monoclinic HfO<sub>2</sub>(-111) hydroxylated to 2.3 bridged and 2.3 terminal OH groups/nm², C atom (in C12H30HfN3; bonded to 3 H and C; one of 6 alike) of the adsorbed product of the step O-H* + Hf(NEt2)4 → O-Hf(NEt2)3* + HNEt2, θ = 0.76 nm⁻²
functional: r2SCAN on r2SCAN+rVV10 geometries
remark: the product may have lower forms
atoms-in-molecules (AIM) charge on C in the ground state: -0.02 e
Bader charge on core-ionised C, counting the hole's positive charge: -1.12 e
extra electrons in the adsorbate's Bader volumes with the core hole relative to the ground state (overestimate of charge transfer): 0.14
spread of initial-state C 1s binding-energy shifts over like sites (maximum minus minimum): 0.38 eV

free-standing (111) slab of polar orthorhombic (Pca21) Hf<sub>0.5</sub>Zr<sub>0.5</sub>O<sub>2</sub> with 5 cation layers, polar axis c, Hf and Zr in alternate planes, at +3% biaxial strain, with 1 × (OH⁻ added on the positive face and H⁺ added on the negative face) per 48 Å² cell
functional: r2SCAN on r2SCAN+rVV10 geometries
remark: not checked against measurements
energy of the equally strained parent crystal relative to the unstrained bulk monoclinic (P21/c) phase: 104.6 meV per cation

clean (001) surface of monoclinic WO<sub>3</sub>, ordered monolayer of the amine C10H6F17N (R-NH2 → RNH2*, R = 1H,1H,2H,2H-perfluorodecyl), 1.84 × 10¹⁴ molecules/cm², 1 per cell
functional: r2SCAN+rVV10 on rev-vdW-DF2 geometries
remark: this kind of calculation missed its lab check; such changes were mostly too negative
change in work function after coating, taken as the vacuum-level step with band bending neglected: -0.51 eV

thermal ALD of Al3Ti on Al-terminated Al3Ti(110) from TiI4, then Al(N(CH3)2)3, then H2, doses: 10 Pa for 2 s then 100 Pa for 10 s then 100 Pa for 10 s, with 5 s purges
functional: a mean-field microkinetic model on r2SCAN+rVV10//rev-vdW-DF2 (worse than guessing on published processes)
remark: this model missed its lab check; saturation is unsure, as dense layers rebuild the surface; no growth of Al3Ti, with solid TiC favoured; that may be false, as this functional puts deposition too far uphill; not yet steady; the outcome rests on a by-product's vapour pressure, which is very unsure
net Al GPC at 200 °C: 0.00 atoms/nm²
net Ti GPC at 200 °C: -0.031 atoms/nm²

CH3CC adsorbed on Si/Ti-terminated Ti5Si3(0001)
functional: rev-vdW-DF2
remark: this method missed its lab check; the program warned about an electronic state
formation energy ΔE<sub>f</sub> with respect to gaseous CH<sub>4</sub> and H<sub>2</sub>: 1.34 eV

gas-phase reaction TaCl3(NMe2)2 → TaCl2(NMe2)2 + Cl
functional: a collision-limit estimate on ωB97M-V//PBE0-D3(BJ)
remark: not checked against measurements
log10 of an upper bound on the high-pressure rate constant in s⁻¹ at 200 °C: -24.0
log10 of an upper bound on the high-pressure rate constant in s⁻¹ at 300 °C: -16.9
log10 of an upper bound on the high-pressure rate constant in s⁻¹ at 400 °C: -12.0

a-InGaZnO (In:Ga:Zn = 3:2:1) with one O atom replaced by N, O site with d(O–Ga) = 2.00 Å and d(O–In) = 2.15, 2.17, 2.23 Å in the defect-free cell
functional: HISS
remark: a learned potential made the glass; not checked against measurements, and a related check on crystals missed; one site in one model
(+/-) level's depth below the conduction band minimum: 1.15 eV
(+/-) level relative to the valence band maximum: 1.91 eV

InMe3 adsorbed on Si(100)-(2×1), with one OH and one H on each dimer, and every OH on the same side of the row, molecular adsorption, coverage 0.85 nm⁻²
functional: r2SCAN+rVV10
shortest In(adsorbate)-O(surface) bond length: 2.36 angstrom
largest change in In–C bond distance upon adsorption: 0.030 angstrom

the reaction CHCHCHCHCC* + O* → CCHCHCHCC* + OH* on Cu(111)
functional: optB88-vdW//rev-vdW-DF2
remark: the same calculation in rev-vdW-DF2 missed its lab check
E<sub>a</sub> relative to separately adsorbed reactants: 0.89 eV

vacancy-compensated Sc-doped Pca2₁ Hf<sub>0.5</sub>Zr<sub>0.5</sub>O<sub>2</sub>, Sc on 6.25% of cation sites and vacancies on 1.56% of O sites, (001)-oriented film at -1% epitaxial strain, biaxial, one Hf<sub>15</sub>Zr<sub>15</sub>Sc<sub>2</sub>O<sub>63</sub> special quasirandom structure, uniform switching through the Pbcm phase, oxygen ions passing through the cation planes
functional: r2SCAN+rVV10
remark: not checked against measurements
switching barrier E<sub>b</sub>: 148.1 meV per formula unit
energy of the switched state relative to the initial state, with the dopant sites unchanged: 2.5 meV per formula unit
c-axis spontaneous polarization, half the polarization change on switching: 66.3 μC/cm²

bare RuAl(110), surface Ru atom (bonded to H, 6 Al and 4 Ru; level with the adsorbate-free surface's top heavy atom) beside reacted SiH2I2 (split into SiH (on Ru), H (on Ru), I (on Ru) and I (on Al and Ru)), coverage 1.00 per nm²
functional: PBEsol ΔSCF on r2SCAN+rVV10 geometries
remark: its lab check passed, but had no case like this; its calibration, in a metal, may not carry over; other products may be lower
Ru 3d5/2 XPS peak position on a Fermi-referenced binding-energy scale calibrated with one measured line: 278.59 eV

bare W(110), inhibitor layer of benzenethiol (bound by PhSH → C6H5* + S* + ½ H2), 1.48 nm² cell
functional: r2SCAN+rVV10
remark: this method missed its lab check on layers' densities and losses; the first product reacted further; this form may be reached only by further steps
saturation coverage θ<sub>sat</sub> (filled until no sites remain or further molecules gain over 2.0 eV less than the first): 2.0 molecules per nm²

zinc-blende AlP (F-43m), Cl on P's site, charge +2, no free-carrier scattering, 1e20 defects/cm³
functional: PBEsol (partly with r2SCAN force constants) + T-matrix and Boltzmann transport
remark: the same calculation in r2SCAN missed its lab check on dopants that give free carriers; the defect's scattering is probably a little low
phonon heat conductivity at a temperature of 200 K: 63.9 W/m·K
phonon heat conductivity at a temperature of 400 K: 33.7 W/m·K
phonon heat conductivity at a temperature of 600 K: 23.2 W/m·K

amorphous InGaZnO<sub>4</sub> with a low mass density of 5.24 g cm⁻³, In atom (bonded to 5 O; 3.25 Å from the defect) at an O vacancy holding two H (charge 0; as two H on metals; the missing O was bonded to 2 Ga and 2 Zn; nearest metals Ga at 1.8 Å, Zn at 2.1 Å, Ga at 2.7 Å, Zn at 2.7 Å and Zn at 3.6 Å)
functional: LAK on r2SCAN geometries
remark: such values missed their lab check, which had only other elements; a learned potential made the glass; includes a lasting rearrangement of the glass
¹¹⁵In C_Q: -226 MHz

gaseous WOS⁺, doublet, cation of: oxosulfidotungsten
functional: ωB97X-D3(BJ)
harmonic wave number ν̃ of vibration 1 of 3 in order of increasing energy: 314 cm^-1
harmonic wave number ν̃ of vibration 2 of 3 in order of increasing energy: 607 cm^-1
harmonic wave number ν̃ of vibration 3 of 3 in order of increasing energy: 1114 cm^-1

diamond-cubic Ge (Fd-3m), interstitial H, charge -1
functional: HSE06
remark: from a small supercell, whose images affect the defect strongly
H self-force constant along the softest principal axis: 2.1 eV/Å²
on-site IFC of H (intermediate axis): 2.1 eV/Å²
maximum principal value of the onsite force-constant tensor Φ<sub>ii</sub> of the hydrogen atom: 7.5 eV/Å²

hydroxylated (0001) surface of α-Al<sub>2</sub>O<sub>3</sub> with a bridging OH density of 15.3 nm⁻², reaction O-H* + SiH4 → O-SiH3* + H2 (first ligand exchange), slab model with a 1.37 nm² lateral cell
functional: HSE06-D3(BJ)//r2SCAN+rVV10
remark: not checked against measurements
ΔE<sub>ads</sub> before reaction (negative if bound): -0.37 eV
E<sub>rxn</sub> (separated products vs. separated reactants): 0.75 eV
reaction energy ΔE, separated reactants → separated products, at the most favorable site found: -1.00 eV
pre-desorption reaction energy, from separated reactants to adsorbed products: 0.63 eV
desorption energy of the gas-phase product: 0.12 eV

the reaction CH2CCHCCH2* → CH2CCHCCH* + H* on Ni/Si-terminated NiSi(111)
functional: RPBE//rev-vdW-DF2
remark: the surface itself rearranges
E<sub>TS</sub> − E<sub>IS</sub>, with the adsorbed reactant as initial state: 1.38 eV

AlCl(ads) on Ir(111), slab area 1.03 × 10⁻¹⁴ cm² per cell
functional: rev-vdW-DF2
remark: lies above a mixture of thinner and denser layers in rev-vdW-DF2
eΦ at an adsorbate coverage of 6.8 per nm²: 4.95 eV
average Bader charge per adsorbate at a coverage of 6.8 nm⁻²: 1.26 e

(H<sub>2</sub>)_i in a-InGaO (In:Ga = 3:1), vs. gas-phase H<sub>2</sub>, Fermi level set to the CB edge
functional: r2SCAN
remark: a learned potential made the glass; not checked against measurements
standard deviation of the formation energy of intact H<sub>2</sub> over void-adjacent sites in charge state 0: 0.07 eV

alpha-quartz silicon dioxide, N substituting for O (N<sub>O</sub>), charge +1, spin 1, about C1 symmetry, nucleus: N with 2 Si at 1.80 to 1.81 Å, part of the defect and with the most spin
functional: HSE06
remark: HSE06, which gave the structure, may spread the hole too far
site-projected net spin of p character (PAW sphere): 1.154 electrons

gaseous Zn(OH)(Me-amd)⁺, doublet, cation of: (N,N'-dimethylacetamidinato)(hydroxo)zinc
functional: ωB97X-D3(BJ)
Hirshfeld charge on Zn: 0.64 e
q<sub>Hirshfeld</sub>(OH): -0.27 e
Hirshfeld charge on the N,N'-dimethylacetamidinato ligand: 0.64 e
spin population (Hirshfeld) of the zinc atom: 0.01
Hirshfeld spin population of the OH ligand: 0.00
Hirshfeld spin population on the N,N'-dimethylacetamidinato ligand: 0.99

aqueous cleavage of the Si-C bond of SiF-CH2 at a corner of the cage Si4(CH2)6, whose other corners bear H (a cluster model of SiC) by acid hydrolysis with H3O⁺, adduct-free direct pathway, 1 M etchant, 3 added explicit waters
functional: ωB97M-V/SMD//B3LYP-D4
remark: this method missed its lab check; probably too high, as the hydronium must stay beside the bond
relative Gibbs energy of the pre-reactive complex (25 °C, separated reactants as zero): 35.1 kJ mol⁻¹
Gibbs energy of the transition state relative to the separated reactants (Si-O forms, Si-C breaks and 4 H transfers, 25 °C): 179.0 kJ/mol
Gibbs free energy of the product complex relative to the separated reactants at 25 °C: -29.0 kJ mol⁻¹

Si–N bond cleavage in the silicon nitride cluster model Si(OH)<sub>3</sub>-NHSiH<sub>3</sub> by HF with H<sub>3</sub>PO<sub>4</sub> in aqueous solution, 3 additional explicit water molecules, 1 M preassociated etchant, associative pathway
functional: ωB97M-V/SMD//B3LYP-D4
remark: this method missed its lab check
reactant complex (RC) electronic energy relative to infinitely separated reactants: -40.3 kJ mol⁻¹
ΔE‡_el (separated reactants → TS1, Si-F bond formation): -31.3 kJ mol⁻¹
electronic energy ΔE of the addition intermediate referenced to the free reactants: -95.5 kJ mol⁻¹
electronic energy of TS2 (Si-N bond cleavage) relative to the separated reactants: -78.5 kJ mol⁻¹
product complex (PC) electronic energy relative to infinitely separated reactants: -124.2 kJ mol⁻¹